Computed values

Li₆Cu₄P₅ (space group I4̄), wavelength: 633, thickness: 10 by PBEsol => polarization contrast in reflectance at 633 nm 0 points, a* minus b* in the CIE L*a*b* colour space -68